First-principles data

We ran r²SCAN on the hcp-Ru asymmetric 70° (10 -6 -4 1)/(8 -6 -2 -9) grain boundary with Cl impurities (lowest arrangement found, 1.99 solute atoms per nm²) (remark: not checked against measurements; the solute changed the boundary's structure) and found that its average E<sub>seg</sub> per solute atom with respect to the preferred site in bulk Ru, negative if bound is -3.44 eV.